Simulation summary

| Crystal | System | Method | Remark | Mean cation Bader charge in cation plane 13 [e] | Mean cation Bader charge in cation plane 14 [e] | Mean cation Bader charge in cation plane 15 [e] | Mean cation Bader charge in cation plane 16 [e] | Mean cation Bader charge in cation plane 17 [e] |
|---|---|---|---|---|---|---|---|---|
| (001)-oriented tetragonal P4mm BaTiO₃ sandwiched between SrO-terminated SrRuO₃(001) (bottom) and Pt(001) (top), with the electrodes shorted | 17 cation planes thick, ending in TiO2, cubic perovskite SrRuO3 and fcc Pt strained to fit the film, abrupt single-domain model, polarized away from the top interface, reached by spontaneous reversal from the opposite polarity, planes counted from the interface that the polarization points away from | r²SCAN+rVV10 | not checked against measurements | 2.29 | 1.56 | 2.29 | 1.56 | 2.28 |